Formula & Space group & Case & Method & V/N [Å³ per atom] \\
\hline
Ag4Sn & C2/m, no. 12 & under biaxial strain of +1.2% in the (100) plane & MACE-MPA-0 (machine-learned potential) & 19 \\
Co2GaGe & Fm-3m, no. 225 & under uniaxial strain of +1.5% in the [111] direction & GGA-PBEsol & 12 \\